Co3PtNi2 [P3m1] was studied in GGA-PBEsol, where its lowest optical phonon frequency at Γ (imaginary shown as negative) equals 65.48 1/cm.